Within r²SCAN, SbAs3N4O4 [P1] is found to have an elastic-constant Debye temperature T_D of 310.0 K.
Ag6 Pt5 [#12] was studied in GGA-PBEsol, where its elastic-constant Debye temperature T_D equals 251.9 K.
Within GGA-PBEsol, Pd1 V1 [#123] is found to have an elastic-constant Debye temperature T_D of 466.5 K.
Sn1 Te4 Zr1 [#74] was studied in GGA-PBEsol, where its elastic-constant Debye temperature T_D equals 131.9 K.
iron(II) tantalate (FeTa₂O₆) [#12] was studied in MACE-MPA-0 (machine-learned potential), where its elastic-constant Debye temperature T_D equals 375.3 K.
Cu5 Ni6 Pt3 [#8] was studied in EAM (force field), where its elastic-constant Debye temperature T_D equals 322.1 K.
Sr2AlGeBi [P21/m] was studied in PET-OMAD-S (machine-learned potential), where its elastic-constant Debye temperature T_D equals 189.5 K.
ordered MgSe₀.₇₅S₀.₂₅ [#160] was studied in HSE, where its elastic-constant Debye temperature T_D equals 209.6 K.
Within PET-OMat-S (machine-learned potential), Ag3 Al4 Co6 Rh3 [#8] is found to have an elastic-constant Debye temperature T_D of 365.4 K.
Within PET-MAD-S 1.6 (machine-learned potential), Br1 Cs4 F1 H2 [#47] is found to have an elastic-constant Debye temperature T_D of 138.7 K.
Within GGA-PBEsol, Co1 Ni1 Ti1 Zn1 [#119] is found to have an elastic-constant Debye temperature T_D of 456.0 K.
Ag8 Au3 [#12] was studied in GGA-PBEsol, where its elastic-constant Debye temperature T_D equals 216.3 K.